tetragonal Pt4AgTe8 in I-4m2, No. 119, phosphorus dopant on a tellurium site (4-fold site), site fraction 1/16 by DFT (r2SCAN) → substitution energy 0.2 eV
monoclinic Ca2HgBr6 in C2/m, No. 12, two-dimensional structure, 4L by r2SCAN+D3(BJ) → energy of cleavage 0.2 J/m^2